r2SCAN meta-GGA run on YPdSi3 in P2/m finished: product of resistivity and electron mean free path along the least favourable axis = 53.2 ×10⁻¹⁶ Ω m²
r2SCAN meta-GGA run on La4IrIn3 intermetallic in P4/mmm finished: product of resistivity and electron mean free path along the least favourable axis = 36.9 ×10⁻¹⁶ Ω m², spin polarization of the current = -7 %